* Ga2Ag2TeS3 (C2): DFT (PBEsol) E_f -0.43 eV atom⁻¹
* La2SrS2F4 (I4/mmm), ε_biax = -0.5% in the (001) plane: DFT (r2SCAN) minimum optical phonon frequency ω_min at the Γ point (imaginary modes negative) 73.68 cm⁻¹